Computed values

HfGeTe(100) surface (space group P4/nmm, no. 129) (9.6 Å film) was studied in DFT-HSE06, where its D(E) averaged from about 0.2 eV below to about 0.2 eV above EF equals 0.215 states/eV per atom.

Within DFT-PBEsol, Zr2NiGe2 (space group C2/m, no. 12) is found to have a D(E) averaged from about 0.2 eV below to about 0.2 eV above EF of 0.545 states/eV per atom, a G_VRH of 84.80 GPa, a VRH Young's modulus of 215.1 GPa, a Poisson's ratio νH in the Hill approximation of 0.268, an aggregate compressional wave velocity VP of 5.867 km/s and a transverse elastic wave velocity in the polycrystal of 3.301 km/s.

Within r2SCAN-L, MgTl2SnTe4 (space group I-42m, no. 121) is found to have a calculated widest band gap in the vicinity of the Fermi level of 0.919 eV and a calculated E_LUMO − E_HOMO of 0.919 eV.

SrNi2Ge2(101) surface (space group I4/mmm, no. 139) (15.3 Å film) was studied in DFT-HSE06, where its WF equals 4.3 eV.